{"compound": "(110) superlattice composed of the perovskites SrTiO₃ and LaScO₃", "system": "P21 structure at zero stress, 1 + 1 cation planes per period, a ≤ b (pseudocubic)", "method": "PBEsol on r2SCAN+rVV10 geometries", "remark": "this method missed its lab check", "ε_∞,aa": 5.33, "b-axis optical permittivity": 5.47, "ε_∞ along c": 5.29}
{"compound": "rutile cell of 8 TiO₂ formula units in which hafnium replaces 1 of the titanium atoms", "system": "stress-free, space group C2/m, the ideal rutile cell's axes a ≤ b", "method": "PBEsol on r2SCAN+rVV10 geometries", "remark": "this method missed its lab check", "ε_∞,aa": 6.80, "b-axis optical permittivity": 6.80, "ε_∞ along c": 8.11}
{"compound": "rutile TiO2 with 1 Zr for Ti in 8 formula units", "system": "(110) film clamped to the lattice of IrO2, space group Cm, the ideal rutile cell's axes a ≤ b", "method": "DFT-PBEsol", "remark": "the same calculation in PBEsol on the r2SCAN+rVV10 structure missed its lab check; for one orientation of the dopants; its symmetry isn't settled", "ε_∞,aa": 7.13, "b-axis optical permittivity": 7.13, "ε_∞ along c": 7.45}
{"compound": "(In, Sb) co-doped anatase TiO₂ (1 In_Ti + 1 Sb_Ti in 8 f.u.)", "system": "lowest-energy configuration found, zero stress, space group P1, axes of the ideal anatase cell with a ≤ b", "method": "DFT (LDA)", "remark": "the same calculation in PBEsol on the r2SCAN+rVV10 structure missed its lab check", "ε_∞,aa": 6.04, "b-axis optical permittivity": 5.84, "ε_∞ along c": 5.59}
{"compound": "rutile cell of 8 TiO₂ formula units in which zirconium replaces 1 of the titanium atoms", "system": "(110) film at -2% biaxial strain, space group Imm2, the ideal rutile cell's axes a ≤ b", "method": "DFT (LDA)", "remark": "the same calculation in PBEsol on the r2SCAN+rVV10 structure missed its lab check; for one orientation of the dopants", "ε_∞,aa": 6.91, "b-axis optical permittivity": 6.91, "ε_∞ along c": 8.13}
{"compound": "perovskite-type SrTiO₃ in which carbon replaces 1 of the titanium atoms in 4 formula units", "system": "stress-free, space group P1, pseudocubic axes a ≤ b ≤ c", "method": "DFT (LDA)", "remark": "the same calculation in PBEsol on the r2SCAN+rVV10 structure missed its lab check", "ε_∞,aa": 4.68, "b-axis optical permittivity": 4.82, "ε_∞ along c": 4.86}
{"compound": "perovskite SrTiO3 with 1 Zn for Ti and 2 Ta for Ti in 8 formula units", "system": "lowest arrangement found, stress-free, space group P1, pseudocubic axes a ≤ b ≤ c", "method": "DFT-PBEsol", "remark": "the same calculation in PBEsol on the r2SCAN+rVV10 structure missed its lab check", "ε_∞,aa": 5.59, "b-axis optical permittivity": 5.59, "ε_∞ along c": 5.45}
{"compound": "rutile TiO₂ with 2 Ti replaced by B and 1 oxygen vacancy in a supercell of 16 formula units", "system": "stress-free P1 cell, most stable atomic arrangement found, axes from the ideal rutile unit cell (a ≤ b)", "method": "PBEsol on r2SCAN+rVV10 geometries", "remark": "this method missed its lab check", "ε_∞,aa": 6.38, "b-axis optical permittivity": 6.48, "ε_∞ along c": 7.17}
{"compound": "Ga-substituted CaTiO₃ perovskite (2 Ga replacing Ti, 1 O vacancy, 8-f.u. cell)", "system": "most stable of the arrangements considered, mechanically free, symmetry Pm, pseudocubic a, b, c from shortest to longest", "method": "DFT-PBEsol", "remark": "the same calculation in PBEsol on the r2SCAN+rVV10 structure missed its lab check", "ε_∞,aa": 5.67, "b-axis optical permittivity": 5.62, "ε_∞ along c": 5.64}
{"compound": "(001) superlattice composed of the perovskites SrTiO₃ and CaTiO₃", "system": "1 and 1 cation planes in turn, stress-free, space group Pmc21, pseudocubic axes a ≤ b", "method": "DFT-PBEsol", "remark": "the same calculation in PBEsol on the r2SCAN+rVV10 structure missed its lab check", "ε_∞,aa": 6.09, "b-axis optical permittivity": 6.09, "ε_∞ along c": 6.20}
{"compound": "Ruddlesden–Popper (RP) compound Ba₂TiO₄", "system": "(001) thin film, 0% in-plane biaxial strain, I4/mmm, ideal Ruddlesden-Popper setting with a ≤ b", "method": "DFT (LDA)", "remark": "the same calculation in PBEsol on the r2SCAN+rVV10 structure missed its lab check", "ε_∞,aa": 5.37, "b-axis optical permittivity": 5.37, "ε_∞ along c": 5.07}
{"compound": "rutile TiO2", "system": "(110) film strained 25% of the way to the lattice of RuO2, space group Cmmm, the ideal rutile cell's axes a ≤ b", "method": "PBEsol on r2SCAN+rVV10 geometries", "remark": "this method missed its lab check; its symmetry isn't settled", "ε_∞,aa": 7.53, "b-axis optical permittivity": 7.53, "ε_∞ along c": 8.87}